Compound & Symmetry & Case & Method & Remark & Result \\
\hline
monoclinic HfO₂ & - & nickel in an interstitial position, net spin 1 μB at charge +3 and 0 μB at charge +2 & DFT-HSE06 & the host also self-traps holes; such barriers missed their lab check, and real ones can be far lower & E_b,p (classical, CC diagram, q = +2 before capture) 0.04 eV; hole capture barrier from Marcus theory (initial charge state +2) 0.04 eV \\
4H-SiC & P6₃mc & hydrogen in an interstitial position adjacent to phosphorus at the carbon position, on the hexagonal site of C, net spin 0 μB at charge +2 and 1 μB at charge +1, in a metastable form at charge +2 & DFT-r2SCAN & one charge is never the lowest (negative U); the pair isn't bound at some charges; one vibration describes it poorly; from an extrapolated curve; such barriers missed their lab check, and real ones can be far lower & classical barrier to electron trapping by the defect in charge state +2, from configuration-coordinate curves 0.01 eV; non-radiative electron-capture barrier by Marcus theory, starting from charge state +2 0.00 eV; hole capture barrier from Marcus theory (initial charge state +1) 0.03 eV \\
zinc-blende GaP & F4̄3m & platinum at the gallium position, net spin 1 μB at charge -2 and 0 μB at charge -3 & DFT-HSE06 & such barriers missed their lab check, and real ones can be far lower & classical barrier to electron trapping by the defect in charge state -2, from configuration-coordinate curves 0.00 eV; non-radiative electron-capture barrier by Marcus theory, starting from charge state -2 0.00 eV \\
monoclinic ZrO₂ & - & arsenic at the oxygen position, on the O site with 3 Zr neighbours at a mean 2.09 Å, net spin 0 μB at charge +1 and 1 μB at charge 0, in a metastable form at charge +1 & DFT-r2SCAN & it has rearranged away from the named sites; a lower electronic state was found; one charge is never the lowest (negative U); the carrier changes its orbital on the way; from an extrapolated curve; such barriers missed their lab check, and real ones can be far lower & classical barrier to electron trapping by the defect in charge state +1, from configuration-coordinate curves 0.01 eV \\
β-Ga2O3 & C2/m & Sr on Ga's site, on the Ga site with 6 O neighbours at a mean 2.00 Å, net spin 2 μB at charge +1 and 1 μB at charge 0, in a metastable form at charge 0 & DFT-HSE06 & the same atoms are lower as another defect; the carrier changes its orbital on the way; from an extrapolated curve; such barriers missed their lab check, and real ones can be far lower & classical barrier to electron trapping by the defect in charge state +1, from configuration-coordinate curves 0.88 eV; non-radiative electron-capture barrier by Marcus theory, starting from charge state +1 1.25 eV \\
quartz-type GeO₂ & - & aluminum at the germanium position, net spin 1 μB at charge 0 and 0 μB at charge -1 & DFT-r2SCAN & such barriers missed their lab check, and real ones can be far lower & classical barrier to electron trapping by the defect in charge state 0, from configuration-coordinate curves 1.88 eV \\
beta-Si₃N₄ & - & hydrogen in an interstitial position adjacent to carbon at the nitrogen position, on the N site with 3 Si neighbours at a mean 1.74 Å, net spin 1 μB at charge -1 and 0 μB at charge -2, in a metastable form at charge -1 & DFT-r2SCAN & one charge is never the lowest (negative U); the pair isn't bound at some charges; one vibration describes it poorly; such barriers missed their lab check, and real ones can be far lower & classical barrier to electron trapping by the defect in charge state -1, from configuration-coordinate curves 0.18 eV \\
zinc-blende CdTe & - & vacant cadmium site, net spin 1 μB at charge -1 and 0 μB at charge -2 & DFT-HSE06 & one charge is never the lowest (negative U); such barriers missed their lab check, and real ones can be far lower & classical barrier to electron trapping by the defect in charge state -1, from configuration-coordinate curves 0.38 eV \\